{"formula": "WZ indium monophosphide", "xc": "r2SCAN", "lowest optical phonon frequency at Γ (imaginary shown as negative) [cm^-1]": 53.91}
{"formula": "tetragonal ordered Mg₀.₅Hg₀.₅S", "sg": "P-4m2", "case": "-3% [100] uniaxial strain, lateral dimensions fixed", "xc": "r2SCAN", "lowest optical phonon frequency at Γ (imaginary shown as negative) [cm^-1]": 44.70}
{"formula": "tetragonal Ba₃La", "sg": "P4/mmm", "xc": "PET-MAD-S 1.6 (machine-learned potential)", "lowest optical phonon frequency at Γ (imaginary shown as negative) [cm^-1]": 48.29}
{"formula": "rhombohedral Ga₄Al₃N₇", "sg": "R3m", "xc": "PBEsol", "lowest optical phonon frequency at Γ (imaginary shown as negative) [cm^-1]": 72.77, "average high-frequency dielectric constant": 5.339, "average κL at 300 K [W/(m·K)]": 108.4, "lattice thermal conductivity perpendicular to the c axis at 300 K [W/(m·K)]": 133.9, "lattice thermal conductivity parallel to c (300 K) [W/(m·K)]": 57.48, "mean phonon thermal conductivity κph at 300 K, excluding phonon-isotope scattering [W/(m·K)]": 120.4}
{"formula": "hexagonal TaAs₂ (tantalum diarsenide)", "sg": "P6₂22", "case": "under 10 GPa", "xc": "PBEsol", "lowest optical phonon frequency at Γ (imaginary shown as negative) [cm^-1]": 83.52}
{"formula": "rhombohedral CdGaSbTe", "sg": "R3m", "case": "+2.25% biaxial strain in (0001), no Poisson relaxation", "xc": "LDA", "lowest optical phonon frequency at Γ (imaginary shown as negative) [cm^-1]": 36.69}
{"formula": "rhombohedral MoPd₄", "sg": "R-3m", "case": "biaxially strained by +1.5% in the (0001) plane", "xc": "r2SCAN", "lowest optical phonon frequency at Γ (imaginary shown as negative) [cm^-1]": 55.65}
{"formula": "trigonal Hf₂NbSe₂Te₄", "sg": "P3m1", "case": "+1.5% strain applied along the [11-20] axis", "xc": "rVV10", "lowest optical phonon frequency at Γ (imaginary shown as negative) [cm^-1]": 18.37}